Simulation summary

Task: estimate the DFT (r2SCAN) result for a complex of arsenic at a substitutional site and phosphorus at a substitutional site (As_Ge–P_Ge) in Ge.
Answer: minimum energy found with respect to the nearest pair for charge +2 and defect–defect distance 4.01 Å -0.36 eV, minimum energy found with respect to the nearest pair for charge +2 and defect–defect distance 4.71 Å -0.41 eV and minimum energy found with respect to the nearest pair for charge +2 and defect–defect distance 5.68 Å -0.43 eV